According to vdW-DF-cx, a neutral Cs vacancy in Cs2TeCl4Br2 in I4/mmm (36-atom cell, from the pure elements) (remark: doubtful: it includes the strain energy of another functional's geometry) has an energy of formation of 6.06 eV.
According to r2SCAN+D3(BJ), SbPS3 in Pmn21 has a CBM effective mass of 1.06 m_0.
At the HSE06 level, Au4Ag2LiCd2 in Cm shows an atomic volume of 17.8 A^3/atom.
At the HSE06 level, monoclinic intermetallic W4Ni3(010) surface in Cm (5.3 Å film) shows a theoretical band gap Eg of 0.00 eV.
According to r²SCAN, Si substituting for Sb in monoclinic Mg2RhNiSb2 (magnesium rhodium nickel antimonide) in C2/c (1 in 8) has a ΔE_sub of 0.16 eV.
At the PBEsol level, monoclinic Cd5Hg3Te8 (cadmium mercury telluride) in Cm shows a theoretical energy of the lowest unoccupied state relative to the highest occupied state of 0.000 eV.
According to HSE06, monoclinic HgCdMg2SeTe3 in Pm has a theoretical band gap Eg of 1.77 eV.
According to r²SCAN, tetragonal intermetallic TaMn5Al4(110) surface in P4/mmm (8.4 Å film) has a work function φ of 4.62 eV.
According to HSE06, a (001)-oriented slab of intermetallic TiZnBi (about 14 Å thick ({001} on the underlying tetragonal axes), with Sn for the outermost Bi) has a DOS near EF (about ±0.2 eV) of 0.250 states/eV per atom.
According to PBEsol, the (100) surface of tetragonal tetraberyllium boride (Be4B) in P4/nmm (6.7 Å film) has a work function φ of 4.79 eV.
At the HSE06 level, N substituting for O (5-fold site) in orthorhombic strontium titanate (SrTiO3) in Imma (4.17% N) (remark: doubtful) shows a theoretical maximum gap around the Fermi energy of 1.751 eV. Measurements on undoped SrTiO3 (cubic perovskite, Pm-3m) find a band gap of 3.2 eV.
According to PBEsol, Bi substituting for Sn (site 2 of 2) in MgPb2Sn3Te6 in C2/m (11.1% Bi) has an avg. dopant–NN distance (6 neighbors) of 3.137 angstrom and a change in average atomic volume of 0.486 %.
According to r2SCAN+D3(BJ), Rh substituting for Te in trigonal InSiTe3 in P-31m (1 in 18) has a ΔE_sub of 1.93 eV.
At the r2SCAN+rVV10 level, monoclinic Ti2ZrMoSe8 (titanium zirconium molybdenum selenide) in C2/m shows a unit-cell edge length a of 12.30 angstrom, a unit-cell edge length b of 7.166 angstrom, a c lattice constant of 6.200 angstrom, a mass density of 5.559 g/cc, an average distance from each atom to its closest neighbor of 2.569 angstrom and a β (conventional cell) of 90.22 deg.
At the r2SCAN+rVV10 level, rhombohedral intermetallic IrRh2CoAl4(11-20) surface in R-3m (4.2 Å film) (remark: doubtful: it includes the strain energy of another functional's geometry) shows a surface energy σ of 2.42 J/m2.
At the PBEsol level, W substituting for Ti (site 4 of 5) in Ti5VC2N4 in Cm (1 in 15) shows a DOS near EF (about ±0.4 eV) of 0.405 states/eV per atom.
According to PBEsol, Si substituting for Al in Y3AlN in Pm-3m (1 in 8) has a DOS near EF (about ±0.4 eV) of 0.404 states/eV per atom.
According to PBEsol, cubic Mg6Ga2N (magnesium gallium nitride) in Fm-3m has a DOS near EF (about ±0.2 eV) of 0.438 states/eV per atom.
According to HISS, monoclinic Au5Sn2Sb2 (gold tin antimonide) in C2/m has a DOS near EF (about ±0.4 eV) of 0.315 states/eV per atom.
At the HLE16 level, the (100) surface of tetragonal AgCuIn2Se4 (silver copper indium selenide) in I-42m (8.9 Å film) shows a CBM depth below vacuum of 6.26 eV.
At the r²SCAN level, rhombohedral Ba2PdAu6Si (barium palladium gold silicide) in R-3m shows an atomic volume of 24.1 A^3/atom.
At the HSE06 level, rhombohedral BeZn4S5 (beryllium zinc sulfide) in R3m shows an atomic volume of 18.8 A^3/atom.
According to PET-MAD-S 1.6 (machine-learned potential), a neutral Zr-on-Rh antisite (site 4 of 5) in ScZr3Rh12 in P4/mmm (32-atom cell, from the pure elements) has an energy of formation of -0.30 eV.
According to ωB97X, B substituting for C (site 1 of 4) in orthorhombic pentafluorophenylsilver (AgC6F5) in Cmcm (8.33% B) (remark: doubtful) has a theoretical maximum gap around the Fermi energy of 5.885 eV.